Simulation summary

r2SCAN+SOC gives a (110)-oriented Heusler ScPd2Sn surface [Fm-3m] (film thickness 11.5 Å) a theoretical band gap of 0.00 eV. As measured, bulk ScPd2Sn (BiF3 type, Fm-3m) has a band gap of 0 eV (a metal, no gap).

HSE06 gives a neutral Mg-on-Cd antisite in MgCdZn2Se4 [P3m1] (32-atom cell) a theoretical widest gap near the Fermi level of 2.273 eV and a theoretical gap between filled and empty levels of 2.273 eV.

PET-OMat-S (machine-learned potential) gives La6SbTe3S2 [C2/m] a volume of 31.2 Å³ per atom.

PBEsol gives a neutral Sr vacancy in Na2SrSnI6 [R3] (40-atom cell, from the pure elements) a defect formation energy of 5.91 eV.

PBEsol predicts that a neutral missing Cu atom (VCu) (7-fold site) in AgCu8Se6 [R-3] (30 atoms per supercell) has a density of states within about 0.4 eV of the Fermi level of 0.537 states/eV per atom.

PBEsol predicts that Bi at the Si position (BiSi) in tribarium silicate (Ba3SiO5) [P-43m] (substituted fraction x = 1/4) has a net spin moment of the cell of 1 μB and a largest spin moment on one atom of 0.177 μB.

TM gives B substituting for N (site 2 of 2) in Ti7C3N4 [R-3m] (8.33% B) a density of states within about 0.4 eV of the Fermi level of 0.305 states/eV per atom.

HSE06+D3 gives Sn2PtSe2S4 [Cm] a mean electron mass of 0.40 electron masses.